Calculated properties

DFT (r2SCAN) gives IrPSe [Pmn21] a per-atom electron population of the occupied Ir(5d) states of 7.9, a centroid of the occupied Ir 5d PDOS (E_VBM = 0) of -3.35 eV, a per-atom electron population of the occupied P(3p) states of 3.3, a centroid of the occupied P 3p PDOS (E_VBM = 0) of -4.42 eV, a per-atom electron population of the occupied Se(4p) states of 4.3 and a centroid of the occupied Se 4p PDOS (E_VBM = 0) of -4.52 eV.
DFT (r2SCAN) predicts that Ti2Ru3Sn [P4/mmm] has a per-atom electron population of the occupied Ti(3d) states of 2.7, a band center ε_3d − EF of occupied Ti states of -3.00 eV, a per-atom electron population of the occupied Ru(4d) states of 7.5, a band center ε_4d − EF of occupied Ru states of -3.16 eV, a per-atom electron population of the occupied Sn(5s) states of 1.2 and a band center ε_5s − EF of occupied Sn states of -9.45 eV.
DFT (r2SCAN) gives VCo5Ni6 [Immm] a per-atom electron population of the occupied V(3d) states of 4.0, a band center ε_3d − EF of occupied V states of -2.71 eV, a per-atom electron population of the occupied Co(3d) states of 7.7, a band center ε_3d − EF of occupied Co states of -2.97 eV, a per-atom electron population of the occupied Ni(3d) states of 8.8 and a band center ε_3d − EF of occupied Ni states of -2.43 eV.
DFT (r2SCAN) gives Ca2MgCu2 [C2/c] a per-atom electron population of the occupied Cu(3d) states of 9.9 and a band center ε_3d − EF of occupied Cu states of -3.02 eV.
r2SCAN+rVV10 predicts that CsKBa2I6 [R3] has a per-atom electron population of the occupied I(5p) states of 5.8 and a centroid of the occupied I 5p PDOS (E_VBM = 0) of -0.64 eV.
DFT (r2SCAN) predicts that Sc4GeAsS2 [P2/m] has a per-atom electron population of the occupied Sc(3d) states of 1.8, a band center ε_3d − EF of occupied Sc states of -3.11 eV, a per-atom electron population of the occupied Ge(4s) states of 1.4, a band center ε_4s − EF of occupied Ge states of -8.71 eV, a per-atom electron population of the occupied Ge(4p) states of 3.4 and a band center ε_4p − EF of occupied Ge states of -2.13 eV.
r2SCAN+rVV10 predicts that CsFeS2 [Immm] has a per-atom electron population of the occupied Cs(5p) states of 6.0, a centroid of the occupied Cs 5p PDOS (E_VBM = 0) of -8.04 eV, a per-atom electron population of the occupied Fe(3d) states of 6.3, a centroid of the occupied Fe 3d PDOS (E_VBM = 0) of -3.56 eV, a per-atom electron population of the occupied S(3p) states of 4.9 and a centroid of the occupied S 3p PDOS (E_VBM = 0) of -2.43 eV.
r2SCAN+rVV10 predicts that C2H10Cl4N2Zn [P212121] has a per-atom electron population of the occupied N(2p) states of 3.9, a centroid of the occupied N 2p PDOS (E_VBM = 0) of -7.19 eV, a per-atom electron population of the occupied H(1s) states of 0.5, a centroid of the occupied H 1s PDOS (E_VBM = 0) of -5.90 eV, a per-atom electron population of the occupied Zn(3d) states of 10 and a centroid of the occupied Zn 3d PDOS (E_VBM = 0) of -4.54 eV.
DFT (r2SCAN) gives Zr4Au2In5 [P2/m] a per-atom electron population of the occupied In(5p) states of 2.2 and a band center ε_5p − EF of occupied In states of -2.92 eV.
DFT (r2SCAN) predicts that Y3GaSn2 [Pnma] has a per-atom electron population of the occupied Sn(5s) states of 1.3, a band center ε_5s − EF of occupied Sn states of -7.71 eV, a per-atom electron population of the occupied Sn(5p) states of 3.0 and a band center ε_5p − EF of occupied Sn states of -2.44 eV.
DFT (r2SCAN) gives BaCa2Au3 [Cmmm] a per-atom electron population of the occupied Ba(5p) states of 6.0, a band center ε_5p − EF of occupied Ba states of -14.12 eV, a per-atom electron population of the occupied Au(5d) states of 9.8 and a band center ε_5d − EF of occupied Au states of -4.68 eV.
DFT (r2SCAN) predicts that Ca3Au7Si4 [C2/m] has a per-atom electron population of the occupied Au(5d) states of 9.7, a band center ε_5d − EF of occupied Au states of -5.18 eV, a per-atom electron population of the occupied Si(3p) states of 3.4 and a band center ε_3p − EF of occupied Si states of -3.50 eV.